DFT results

the decomposition of SiHI2* to SiI2* + H* over silicon-terminated Mo3Si(110) with preadsorbed oxygen (5.9 atoms/nm²) (periodic surface cell of 1.35 square nanometres) was studied in rev-vdW-DF2 (remark: not checked against measurements; the layer rearranges into a higher form than its reference, and a lower one may exist; an adsorbed state may be short-lived), where its reaction energy E_rxn, non-interacting separate adsorbates equals 0.55 eV.
An O atom (of a hydroxyl; neighbours Ga at 1.87 Å (which has 4 O), Ga at 2.22 Å (5 O); H at 0.969 Å; 0.97 Å from the defect) at interstitial H (charge +1; as a hydroxyl; nearest metals Ga at 2.4 Å, Ga at 2.7 Å, Ga at 3.1 Å, Ga at 3.3 Å and Ga at 3.3 Å) in amorphous form of Ga2O3 was studied in r2SCAN with half a core hole (remark: such values missed their lab check; a learned potential made the glass), where its O K-edge absorption onset shift relative to the same atom without the defect equals 1.63 eV and its shift in the center of gravity of the O K-edge absorption relative to the same atom without the defect equals 1.12 eV.
Within HISS + transition-state theory with a kT/h prefactor, Si dangling bond with two Si and one O back bonds near the Si(001)/Al2O3 interface (0.6 Å into the Si from interface 1, the upper (001) face of Si against Al2O3, total charge -1, reaction: Si-H + H in a bond of the channel → bare Si + H2) (remark: one path at one site in one model; the bonds that change differ from those named; the same calculation in HSE06 missed its lab check) is found to have a log10(k_f/s⁻¹) with zero-point energy correction at 125 °C of -3.5, a log10(k_f/s⁻¹) with zero-point energy correction at 400 °C of 3.4, a log10 of the ZPE-corrected reverse rate constant in s⁻¹ at 125 °C of -1.6 and a log10 of the ZPE-corrected reverse rate constant in s⁻¹ at 400 °C of 4.5.
The nitrogen–hydrogen complex (N_B–H_i) in h-boron nitride (at the measured lattice, charge 0, spin 1/2, about Cs symmetry, nucleus: B with 3 N at 1.43 to 1.44 Å, 2.44 Å from the atom with the most spin, mean of 2 alike) was studied in DFT-HSE06, where its boron-11 quadrupole coupling constant (QCC) equals 3.64 MHz, its EFG asymmetry (V_xx − V_yy)/V_zz equals 0.11, its spin density integrated over the atom's Voronoi cell equals 0.018 electrons, its atomic s spin population ρ_s (PAW sphere) equals 0.003 electrons and its site-projected net spin of p character (PAW sphere) equals 0.011 electrons.
the reaction Al(acac)I* → AlI* + acac* on Al-terminated Ni2Al3(10-11) (acac: acetylacetonate) was studied in optB88-vdW//rev-vdW-DF2 (remark: the same calculation in rev-vdW-DF2 missed its lab check), where its forward activation barrier from the adsorbed reactant equals 1.09 eV.
Within harmonic transition-state theory on optB88-vdW//rev-vdW-DF2, the dissociation of adsorbed H2O2 into 2 adsorbed OH on Rh(111) with 9.9 preadsorbed CO per nm² (periodic surface cell of 1.01 square nanometres) (remark: the same calculation in rev-vdW-DF2 missed its lab check on clean surfaces' barriers; any barrier to entering the layer is left out) is found to have a base-10 logarithm of the reaction probability per incident gas molecule at 300 °C, if not blocked by the layer of -0.1.
The magnesium–tantalum complex (MgZr–TaZr) in baddeleyite (zirconium oxide) (charge 0, spin 1/2, about C1 symmetry, nucleus: O with 2 Zr at 2.02 Å and 1 Mg at 2.12 Å, 2.73 Å from the atom with the most spin) was studied in r2SCAN on HSE06 geometries (remark: this charge is never the stable one), where its ¹⁷O quadrupole coupling constant equals 1.26 MHz and its spin density integrated over the atom's Voronoi cell equals 0.053 electrons.
Within DD-PBE0 on HSE06 geometries, vanadium incorporated on the silicon sublattice next to a vacancy on the silicon sublattice in 4H-carborundum (P63mc, no. 186) (4H polytype, charge -1, spin 1, on the hexagonal site of Si and the quasi-cubic site of Si, about Cs symmetry, nucleus: Si with 4 C at 1.83 to 1.91 Å, 3.68 Å from the atom with the most spin, mean of 2 alike) is found to have a spin density integrated over the atom's Voronoi cell of 0.009 electrons.
Within rev-vdW-DF2, the reaction Ru(acac)2(CO)2* → Ru(acac)(CO)2* + acac* on Al-terminated RuAl(100) precovered with 2.5 CH3 per nm² (1.61 nm² cell, acac: acetylacetonate) is found to have a Ru-O bond length in the transition state (breaking bond) of 3.01 Å, an absolute value of the transition-state imaginary frequency, frozen slab of 69 1/cm, a net Bader charge on the adsorbate in the activated complex of -2.80 e and a change in forward activation energy on including zero-point energy of -0.05 eV.
a single W adatom on Os(0001) was studied in DFT-PBEsol (remark: the same calculation in r2SCAN+rVV10 missed its lab check on metal adatoms), where its ΔE_ads from the free atom (negative = exothermic) equals -7.780 eV.
Within r2SCAN+rVV10, the band of the bend of OH bonded to Si (one mode per cell) at the reacting site after the step O-HfCl3* + H2O → O-HfCl2(OH)* + HCl (earlier: HfCl4 binds at O-H and loses Cl as HCl) on α-cristobalite SiO2(101) with 4.9 single silanols per nm² (1.6 nm² cell) (remark: the product may have lower forms) is found to have a share of the assigned vibration in the band of 69 %.
CH3OH(a) → CH2OH(a) + H(a) on Ru(10-15) precovered with 2.2 trimethylenemethane/nm² (1.35 nm² cell, tmm: trimethylenemethane) was studied in r2SCAN+rVV10//rev-vdW-DF2 (remark: the same calculation in rev-vdW-DF2 missed its lab check on clean surfaces' barriers; the layer has a lower arrangement that the search missed; the barrier may be far too high, as the path may not begin at the reactant's lowest pose; counts from the reactant's rearranged layer; the top may be too high, as its layer is in a higher form than the reactant's; the search may have missed a lower arrangement of the layer), where its change in transition-state energy from the clean surface, with both energies relative to the gas equals 0.53 eV.
An In atom (bonded to 5 O at 2.07 to 2.22 Å) in amorphous In-Ga oxide (In:Ga = 1:1) (defect-free, quenched sample 5) was studied in r2SCAN with semicore states (remark: such values missed their lab check, which had only other elements; a learned potential made the glass), where its QCC C_Q for In-115 equals 207 MHz.
Within HISS, interstitial H in the near-interface region of the HfO2/GaN(0001) system (interface 1: Ga-polar GaN (0001) vs. amorphous HfO2, site 1.0 Å inside the HfO2, bonded to 1 O when charged +1, to 2 Hf when charged -1, Fermi level at the GaN valence-band top, with respect to H2 molecules) (remark: one site in one model; not checked against measurements) is found to have a defect formation energy E_f for q = +1 of -2.74 eV.
Within PBEsol + Kubo-Greenwood, randomly placed Pt atoms on W sites in wolfram (Im-3m, no. 229) (concentration of 12.0 per 100 host sites, no thermal vibrations, isotropic average) is found to have a ρ_0 of 66.8 μΩ-cm and a residual resistivity per unit defect concentration of 5.6 μΩ cm per % of sites.
the aqueous cleavage of the Ga-N bond of GaF2(H2O)-NHGa(OH)2(H2O) (a cluster model of GaN) by OH⁻ (3 further explicit waters, etchant at 1 mol/L, hydrolysis) was studied in r2SCAN-D4/SMD//B3LYP-D4 (remark: this method missed its lab check; the change with temperature is unreliable; the metal has fewer neighbors than in many solids, so may react far more easily than its film; the metal may hold too few waters; ωB97M-V's barriers on metals are below measured ones; forms with a further bridge, which can be much lower, were left out), where its log10(k_Eyring/s⁻¹) per bond at 80 °C with 1 mol/L etchant equals 4.9.
Within ωB97M-V//r2SCAN+rVV10, the reaction PH2C(CH3)3(g) → PHC(CH3)3* + H* (dissociative adsorption; PHC(CH3)3 goes to the Ga atom and H to the Sb atom) at two bonded surface atoms (bare Ga and bare Sb) on bare GaSb(110) surface (1.58 nm² simulation cell) (remark: not checked against measurements) is found to have an adsorption energy before reaction, E(adsorbed) − E(separated) of -1.21 eV and a product energy referenced to the separated reactants of -0.33 eV.
Within r2SCAN-D4/SMD//B3LYP-D4, Si-Si bond oxidation by H2O2 in water (silicon cluster model Si(OH)3-SiH2OH) (stepwise oxidation mechanism, 3 additional explicit waters, etchant concentration 1 mol/L) (remark: this method missed its lab check; in ωB97M-V/SMD it lies below a neighboring minimum, so is no barrier from that side) is found to have a ΔG of TS2 vs. separated reactants (H transfer, 25 °C) of 41.7 kJ mol⁻¹.
an interfacial O-vacancy–NH complex at the orthorhombic Hf0.5Zr0.5O2(100)/amorphous Al2O3 interface (within non-crystalline Al2O3, 0.0 Å from interface no. 1) was studied in TASK (remark: one site in one model; a metastable level in HSE06; the glass itself may hold the carrier; the passivant doesn't stay bonded at the defect; the same calculation in HSE06 missed its lab check), where its ε(+1/0) − E_VBM (orthorhombic Hf0.5Zr0.5O2) equals 0.99 eV.
Within HISS, Hf_Si close to the HfO2–Si(001) interface (at 0.4 Å from interface 2 into a-HfO2 (bottom Si(001) face / a-HfO2), site bonded to 2 O plus 2 Si) (remark: one site in one model; includes a wider rearrangement of the stack; not converged with the cell's size; the same calculation in HSE06 missed its lab check) is found to have an effective U for charge state +1 of 0.64 eV.
Se on N's site at the threading mixed (a+c) dislocation in GaN (P63mc) (Burgers vector 1/3⟨11-23⟩, line along [0001], glide plane (1-100), lowest core structure found, one defect per 10.4 Å of line) was studied in DFT-r2SCAN (remark: not checked against measurements), where its (+2/+1) transition level above the bulk valence band maximum for the defect at the dislocation core equals 0.55 eV, its (+1/0) transition level above the bulk valence band maximum for the defect at the dislocation core equals 1.05 eV and its (0/-1) transition level above the bulk valence band maximum for the defect at the dislocation core equals 1.69 eV.
Within r2SCAN on HSE06 geometries, selenium incorporated on the silicon sublattice (SeSi) in zinc-blende Si0.5Ge0.5 (an ordered alloy, charge +1, spin 1/2, about Td symmetry, nucleus: Se with 4 Ge at 2.59 to 2.60 Å, part of the defect, 2.59 Å from the atom with the most spin) (remark: the isotropic part lacks core polarization; in a test radical the isotropic part was over 25% off the all-electron value) is found to have a ⁷⁷Se isotropic hyperfine constant a_iso of 1994 MHz and an anisotropic ⁷⁷Se hyperfine coupling constant b (A∥ = a + 2b) of 0.00 MHz.
Within ωB97M-V//ωB97X-D3(BJ), the gas-phase formation of MoHF4 and Al(CH3)2F from MoF5 and AlH(CH3)2 via ligand exchange (remark: not checked against measurements) is found to have a 298 K reaction enthalpy of -110.5 kJ mol⁻¹, a Gibbs free energy of reaction at 100 °C and 1 bar of -110.8 kJ mol⁻¹, a Gibbs free energy of reaction at 200 °C and 1 bar of -111.2 kJ mol⁻¹, a Gibbs free energy of reaction at 300 °C and 1 bar of -111.7 kJ mol⁻¹ and a Gibbs free energy of reaction at 400 °C and 1 bar of -112.1 kJ mol⁻¹.
the first intermediate in the aqueous cleavage of the Si-N bond of SiF3-N(CH3)2 (a cluster model of SiCN) by OH⁻ (3 further explicit waters, etchant at 1 mol/L, associative path; at this point: adduct) was studied in B3LYP-D4/C-PCM, where its silicon–nitrogen separation along the bond to the leaving group equals 1.758 Å, its new-bond length d(Si–O) equals 1.687 Å and its angle between the newly formed bond and the leaving-group bond equals 122 deg.
An F atom (in C4F6; bonded to C, and to Ti of the surface; F-C 1.32 Å, F-surface Ti 2.55 Å) of reacted hexafluorobutadiene (rearranged) on clean anatase TiO2(101) (surface coverage 0.86 nm⁻²) was studied in HSE06 ΔSCF on r2SCAN+rVV10 geometries (remark: its lab check passed, but had no case like this; other products may be lower), where its F 1s core-level binding energy (CLBE, from the surface's pre-adsorption vacuum level, aligned to one measured peak) equals 694.43 eV.
Within r2SCAN+rVV10, Sr-doped t-HfO2 (P42/nmc) with 3.12% cation substitution, 1.56% charge-compensating and 1.56% uncompensated O vacancies per O site (no applied stress, one SQS realization with cell contents Hf31SrO62) (remark: not checked against measurements; the tetragonal cell is distorted, and is tetragonal only on average) is found to have a calculated energy gap (counting any defect levels) of 1.92 eV.
the aqueous cleavage of the Si-O bond of Si-OH at a bridgehead of the cage Si(OSiH2O)3SiH (a cluster model of SiO2) by H3PO4 (3 additional explicit H₂O, etchant at 1 mol L⁻¹, associative reaction path) was studied in ωB97M-V/SMD//B3LYP-D4 (remark: this method missed its lab check; the change with temperature is unreliable), where its Δ‡G at 80 °C (greatest increase from the reactants or any preceding local minimum) equals 75.6 kJ mol⁻¹, its log10(k_Eyring/s⁻¹) per bond at 80 °C with 1 mol/L etchant equals 1.7, its Δ‡G at 160 °C (greatest increase from the reactants or any preceding local minimum) equals 93.5 kJ mol⁻¹ and its log10(k_Eyring/s⁻¹) per bond at 160 °C with 1 mol/L etchant equals 1.7.
A Zn atom (bonded to 4 O; 2.40 Å from the defect) at an O vacancy (charge +2; the missing O was bonded to 2 Ga and 2 Zn; nearest metals Ga at 1.9 Å, Zn at 2.4 Å, Ga at 2.4 Å, Zn at 2.5 Å and Zn at 3.6 Å) in a-InGaZnO (In:Ga:Zn = 2:1:3) was studied in LAK on r2SCAN geometries (remark: such values missed their lab check; a learned potential made the glass; includes a lasting rearrangement of the glass), where its nuclear quadrupole coupling constant C_Q of ⁶⁷Zn equals -21.3 MHz.
Within DD-r2SCAN, interstitial carbon (C_i) in alpha-aluminium oxide (R-3c, no. 167) (ground-state structure at each charge state q) (remark: not checked against measurements) is found to have a defect relaxation volume for q = 0 of 11.5 Å³, a slope of the defect formation energy versus biaxial strain in the (001) plane (tensile positive) for charge state 0 of -370 meV/%, a strain derivative of the defect formation energy for uniaxial stress along [100] (tensile strain positive), charge state 0, minimum over defect orientations of -175 meV/% and a highest slope of formation energy vs. tensile strain among defect orientations, uniaxial stress along [100], charge 0 of -57 meV/%.
Within optB88-vdW//rev-vdW-DF2, the elementary step N(CH3)2* → CH3NCH2* + H* at the Co/Si-terminated (110) surface of CoSi2 (remark: the same calculation in rev-vdW-DF2 missed its lab check) is found to have a forward activation barrier from the adsorbed reactant of 1.27 eV.
Within PBEsol on r2SCAN geometries, vacancy-mediated potassium diffusion in iridium dioxide (P42/mnm, no. 136) (substituting for Ir, as a complex with a vacant Ir site) (remark: the same calculation in r2SCAN missed its lab check; a structure wasn't relaxed in its final electronic state; an upper bound) is found to have an activation energy for diffusion with a frozen-in vacancy concentration of 3.96 eV.
Within HSE06 (partly with r2SCAN force constants) + T-matrix and Boltzmann transport, substitutional chromium (CrC) in carbon (Fd-3m, no. 227) (charge state -1, 1 unpaired electron, free-carrier scattering neglected, defect concentration 1 × 10²⁰ cm⁻³) (remark: the same calculation in r2SCAN missed its lab check on dopants that give free carriers; leaves out scattering by the defect's spin or reorientation; rough, as its electronic state depends on the k-points) is found to have an average mass-only phonon-defect scattering rate at 4 THz of 0.55 ns⁻¹, an average mass-only phonon-defect scattering rate at 6 THz of 3.9 ns⁻¹, an average mass-only phonon-defect scattering rate at 8 THz of 22 ns⁻¹, an average mass-only phonon-defect scattering rate at 12 THz of 350 ns⁻¹, an average mass-only phonon-defect scattering rate at 16 THz of 100 ns⁻¹ and an average mass-only phonon-defect scattering rate at 24 THz of 73 ns⁻¹.